Calculated properties

When NiSrTeO6 (P312, trigonal) is calculated with r²SCAN, the enthalpy of formation is -1.65 eV per atom.
When ordered Al0.25Ga0.75P (Amm2, orthorhombic) is calculated with r²SCAN, the mean atomic volume is 21.4 Å³/atom.
When SnLu2Se (R-3m, rhombohedral) is calculated with optB88-vdW (remark: doubtful: the cell isn't fully relaxed), the DOS near EF (about ±0.2 eV) is 0.390 states/eV per atom and the average vF is 4.404 10⁵ m/s.
When PbMnSr2Te4 (P2/m, monoclinic) (using the Sr2CaPbTe4 cell parameters) is calculated with PET-OMat-S (machine-learned potential), the minimum optical phonon frequency ω_min at the Γ point (imaginary modes negative) is -40.91 cm-1.
We ran LDA (VWN) on TaNb2Mo5 (I4/mmm) and found that its calculated energy band gap is 0.00 eV.
We ran PBEsol on Ta2SiP3 (P-4m2, tetragonal) (using the Hf2SiP3 cell parameters) and found that its (ρλ)_c is 49.99 10⁻¹⁶ Ω m².
When Pd8MoCr (P4/m, tetragonal) is calculated with PBEsol (remark: not the ground state), the bulk modulus is 206 GPa.
We ran r²SCAN on Ag3Au4 (I4/mmm, tetragonal) (remark: without LO-TO splitting) and found that its ω_max(Γ) is 157 cm-1.
We ran PET-MAD-S 1.6 (machine-learned potential) on ordered Zr0.5Hf0.5V2 (F-43m, cubic) (remark: without LO-TO splitting) and found that its ω_max(Γ) is 167 cm-1.
When Al3PtTa2 (R-3m, rhombohedral) is calculated with EAM (force field) (remark: doubtful: it relaxed to a cell whose proportions differ from the given one's by over 8%), the elastic stiffness coefficient c44 is 33.57 GPa, the Voigt-Reuss-Hill Poisson ratio ν_VRH is 0.387, the longitudinal wave velocity of the polycrystalline aggregate is 4.099 km s⁻¹, the polycrystalline shear wave velocity is 1.761 km s⁻¹ and the Debye temperature (elastic) is 231.0 K.
When MgCN2 (R-3m, rhombohedral) ((0001)-plane biaxial strain: +2%) is calculated with GW (G₀W₀@PBEsol), the calculated direct gap Eg,dir is 6.393 eV.
We ran MS1 on InBN2 (I-42d, tetragonal) and found that its hole effective mass (harmonic mean over directions) is 0.897 m_0.
When InB4N4P (R3m, rhombohedral) is calculated with r²SCAN, the enthalpy of formation is -0.24 eV per atom.
We ran MACE-MPA-0 (machine-learned potential) on CoFeCrSi (F-43m, cubic) and found that its enthalpy of formation is -0.28 eV per atom.
We ran HISS on Au2Tl2Se3S (Amm2, orthorhombic) (uniaxial strain ∥ [010]: +1.2%) (remark: doubtful) and found that its calculated direct gap Eg,dir is 1.481 eV.
We ran LDA on NaGeO6I (P312, trigonal) and found that its minimum optical phonon frequency ω_min at the Γ point (imaginary modes negative) is 145.7 cm-1.